DFT results

(001)-oriented monoclinic GaLa2N3 surface (#15), 11.9 Å film by r²SCAN+D3(BJ)-ATM+SOC → surface formation energy 1.54 J/m2
YNb2Pd9 (I4/mmm), neutral Pd vacancy (site 3 of 4), 24-atom cell by HSEsol → mean density of states in a window of roughly ±0.4 eV centred on E_F 0.312 states/eV per atom
HfNb2N (P4/nmm), (100) surface, 9.7 Å film by HSE06 (remark: doubtful: it includes the strain energy of another functional's geometry) → surface formation energy 2.41 J/m2
Hf3ZrTiSe10 (Cm) by HSE06+D3 → a-axis lattice constant 23.03 Å, lattice parameter b 3.712 Å, lattice constant c 8.969 Å, D_calc 6.491 g/cm^3, average nearest-neighbor distance ⟨d_NN⟩ 2.624 Å, conventional-cell β 102.3 deg
HfTa3C4 (Cmmm), neutral C vacancy (next to 1 Hf and 5 Ta), 32-atom cell by r2SCAN → mean density of states in a window of roughly ±0.4 eV centred on E_F 0.265 states/eV per atom
rhombohedral Bi2KSbO6 (#146), neutral Bi-site vacancy (site 1 of 2), 40-atom cell, from the pure elements by SevenNet-l3i5 (machine-learned potential) → E_f 4.82 eV
orthorhombic bismuth metasilicate (#36) by r2SCAN → average volume per atom 14.0 Å^3/atom
orthorhombic Ti5Ge3 (#69), neutral antisite Ge on the Ti sublattice (14-fold site), 32-atom cell, Ti-rich by r²SCAN+D3(BJ)-ATM → E_f 4.19 eV
hexagonal Pt3CaB (#187), neutral antisite Pt on the B sublattice, 30-atom cell, from the pure elements by HSE06 (remark: doubtful: it includes the strain energy of another functional's geometry) → E_f 2.27 eV
tetragonal GaPd2Y3 (#123), Zr on the Y site (8-fold site), 1 in 12 by r2SCAN → ΔE_sub 0.79 eV
(001)-oriented orthorhombic MnMo5Nb6 surface (#71), 20.2 Å film by PBEsol → surface formation energy 2.87 J/m2
PdNb2Te5Se (Cm) by rev-vdW-DF2 → mean density of states in a window of roughly ±0.4 eV centred on E_F 0.309 states/eV per atom